- tungsten carbide [P-6m2, no. 187], free-standing (0001) slab, 0.71 nm thick,, 5 atomic layers, W-terminated on both sides, ordered H adlayer of 6.8 atoms/nm² on the top surface, T = 300 K, transport along [11-20]: RPBE on rescaled r2SCAN geometries (remark: not checked against measurements) Sharvin conductance per unit width 5.98 G₀/nm, conductance per unit cross-section in the ballistic limit 0.649 ×10¹⁵ S/m², ballistic conductance per area normalized to the bulk value 2.36, (σ/τ)/(σ/τ)_bulk at equal constant τ 1.81, G_bal/G_bal,clean along the same crystal direction 1.15
- hydroxylated α-Al2O3(0001), with 15.3 bridging OH per nm², reaction O-H* + Al2Cl6 → O-Al2Cl5* + HCl (first ligand exchange), 1.37 nm² cell: rev-vdW-DF2//r2SCAN+rVV10 (remark: not checked against measurements; a bond of the adsorbed molecule has already changed) initial-state adsorption energy ΔE_ads (negative if energetically favourable) -3.12 eV
- monoclinic hafnia [P21/c, no. 14], pair made of a Cu interstitial and a S substitutional on O (Cu_i–S_O), charge 0, spin 1/2, on the O site with 3 Hf at a mean 2.08 Å, about C1 symmetry, nucleus: O with 4 Hf at 2.14 to 2.28 Å, 3.01 Å from the atom with the most spin: HSE06 (remark: this charge is never the stable one) isotropic ¹⁷O HFCC -14.6 MHz, electron–nuclear dipolar coupling constant T for ¹⁷O (A∥ = A_iso + 2T) -7.24 MHz, ¹⁷O quadrupolar coupling constant C_Q -0.44 MHz, electric field gradient asymmetry parameter 0.18, spin-up minus spin-down electron count in the atom's Voronoi cell 0.067 electrons, net s-electron spin within the atom's projector augmented-wave sphere 0.002 electrons
- low quartz (silicon dioxide), pair made of a S substitutional on O and a Ge substitutional on Si (S_O–Ge_Si), charge +1, spin 1/2, about C1 symmetry, nucleus: O with 2 Si at 1.62 Å, 3.31 Å from the atom with the most spin: HSE06 oxygen-17 hyperfine interaction tensor eigenvalue closest to zero -3.01 MHz, intermediate-magnitude principal value of the ¹⁷O hyperfine tensor -3.05 MHz, largest-magnitude principal value of the ¹⁷O hyperfine tensor -9.09 MHz, core-polarization contribution to the ¹⁷O isotropic hyperfine coupling constant 1.41 MHz
- ligand stripping of Mo((CH3)3CN)2* to the mono-ligated Mo((CH3)3CN)* with (CH3)3CN* left adsorbed on Si-terminated Mo5Si3(110): harmonic transition-state theory on rev-vdW-DF2 (remark: this method missed its lab check on barriers; no saddle, as the path falls straight to the products) log₁₀ of the forward rate constant k_f (s⁻¹) at 200 °C 12.1, log₁₀ of the forward rate constant k_f (s⁻¹) at 300 °C 12.1, log₁₀ of the forward rate constant k_f (s⁻¹) at 400 °C 12.1, base-10 logarithm of the per-site reverse rate constant in s⁻¹ at 300 °C and unit coverages 10.2
- amorphous Si2N2O with 1.7 NH2, 3.4 OH and 3.4 NH per nm², C atom (bonded to 2 H and 2 C; one of 2 alike) of intact adsorbed butanal, coverage 0.85 per nm²: HSE06 ΔSCF on r2SCAN+rVV10 geometries (remark: its lab check passed, but had no case like this; one small patch, and a learned potential made the glass; the surface is metastable, as it has a lower form) BE(C 1s) relative to E_vac of the surface prior to adsorption (single-line experimental calibration) 290.11 eV
- elementary step Rh(cyclo[CH2CHCHCHCHCH])(ads) → Rh(ads) + cyclo[CH2CHCHCHCHCH](ads) on the Rh(100) surface: rev-vdW-DF2 (remark: this method puts whole depositions too far uphill; a bond is so stretched that an adsorbate may be little more than its pieces) energy change of the surface reaction, each species adsorbed on its own -0.18 eV
- gaseous LaCp3, name: tris(cyclopentadienyl)lanthanum: binary-encounter-Bethe (BEB) theory on G0W0 levels//ωB97X-D3(BJ) (remark: not checked against measurements) 50 eV total electron ionisation (EI) cross-section 41.4 Å², 70 eV total electron ionisation (EI) cross-section 43.1 Å², 100 eV total electron ionisation (EI) cross-section 41.3 Å², 200 eV total electron ionisation (EI) cross-section 32.1 Å², 500 eV total electron ionisation (EI) cross-section 18.6 Å², 1000 eV total electron ionisation (EI) cross-section 11.2 Å²
- tungsten [Pm-3n, no. 223], bound vacancy–chlorine pair, lowest-energy W site, thermal-equilibrium vacancies, p(Cl2) = 1 bar, no compound formed: r2SCAN+rVV10 on rescaled r2SCAN geometries (remark: not checked against measurements) base-10 logarithm of the solid solubility of chlorine at 100 °C in atoms per matrix atom -63.7, base-10 logarithm of the solid solubility of chlorine at 400 °C in atoms per matrix atom -37.1, base-10 logarithm of the solid solubility of chlorine at 800 °C in atoms per matrix atom -24.7
- Zn2SnO4 (P4122) with Hf/(Hf+Zn) = 3.12% (7.7×10²⁰ cm⁻³), dopants: neutral and periodic, site neighbors: 6 O, lattice: undoped r2SCAN, SOC: off: LAK on r2SCAN geometries (remark: not checked against measurements) root-mean-square matrix element for electron scattering by dopants, multiplied by the cell volume, at wavevector transfer 0.63 Å⁻¹ and 1.11 eV from the band edge 60 eV Å³
- In-Ga-O in the amorphous phase (In:Ga at. ratio 1:1), O atom (bonded to 2 In and 2 Ga; 3.42 Å from the defect) at an O vacancy (charge +2; the missing O was bonded to 3 In and 1 Ga; nearest metals In at 2.0 Å, In at 2.1 Å, Ga at 2.3 Å, In at 2.5 Å and Ga at 3.3 Å): r²SCAN (remark: such values missed their lab check; a learned potential made the glass) C_Q (e²qQ/h) of ¹⁷O -2.63 MHz, quadrupolar asymmetry parameter η_Q 0.61
- titanium [P63/mmc, no. 194], suspended 0.44 nm diameter [0001]-oriented nanowire, 4 atoms/cell, competing magnetic order, max. local moment 1.11 μB, net 3.16 μB/cell: r²SCAN (remark: a lower magnetic state may have been missed; magnetic here, unlike the bulk, perhaps spuriously) energy per 4-atom cell above the magnetic state with local moments of up to 0.64 μB totaling 1.93 μB 0.067 eV
- reaction MoOCl3* + Zn* → MoOCl2* + ZnCl* on Mo(110) precovered with 14.3 Zn per nm², slab area 1.12 × 10⁻¹⁴ cm² per cell: rev-vdW-DF2 (remark: this method missed its lab check on clean surfaces' barriers; a lower minimum lies just before the saddle; the top lies below the separated reactants or products) activation energy E_a (reference: reactants adsorbed separately) -0.04 eV
- wurtzite AlN with Mg on 16.7% of the cation sites and Hf on 16.7% of the cation sites, (0001) film at 0% biaxial strain, one quasi-random Al32Mg8Hf8N48 cell, lowest unconstrained path found for polarization reversal in 48 formula units: r²SCAN (remark: not checked against measurements) ΔE_sw (switching barrier) 62.0 meV per formula unit
- amorphous phase of In-Ga-Zn-O with 1:3:6 cation stoichiometry, O atom (bonded to 1 Ga and 3 Zn; 3.45 Å from the defect) at interstitial H (charge -1; as H on metal; nearest metals Zn at 1.7 Å, Ga at 1.7 Å, Zn at 2.5 Å, Zn at 2.9 Å and Zn at 3.1 Å): r²SCAN (remark: not checked against measurements; a learned potential made the glass; usually not the lowest form at this charge; without the cell's charged background, about 0.2 eV higher per unit of positive charge; with the core hole its sign may differ) initial-state O 1s binding energy relative to the average for oxygen in the defect-free film 0.04 eV, O 1s BE shift (initial state only, same atom, defective minus pristine) -0.07 eV
- Sr- and Mo-codoped o-ZrO2 (Pca2₁), Sr at 3.12% and Mo at 3.12% of the cation sublattice, zero stress, single Zr30SrMoO64 SQS, homogeneous polarization switching via the tetragonal phase: r2SCAN+rVV10 mean anion displacement relative to the cations 0.564 Å, path-averaged effective charge of an anion -1.97 e